low-density amorphous InGaZnO4 (5.53 g/cm³), Zn atom (bonded to 5 O; to 4 O without the defect; 3.97 Å from the defect) at an O vacancy (charge +2; the missing O was bonded to 2 In and 1 Ga; nearest metals In at 2.1 Å, In at 2.5 Å, Ga at 2.6 Å, Ga at 3.2 Å and Zn at 3.6 Å) by r2SCAN (remark: not checked against measurements; a learned potential made the glass; includes a lasting rearrangement of the glass; without the cell's charged background, about 0.2 eV higher per unit of positive charge; with the core hole its sign may differ) -> Zn 1s BE shift (initial state only) vs. mean Zn BE of the defect-free film 0.04 eV, initial-state ΔBE(Zn 1s) vs. the same atom without the defect 0.02 eV